According to HSE, orthorhombic intermetallic CuMg3Zn2 (#38) (in the unit cell of AgMg3Zn2) has a mean density of states in a window of roughly ±0.2 eV centred on E_F of 0.234 states/eV per atom.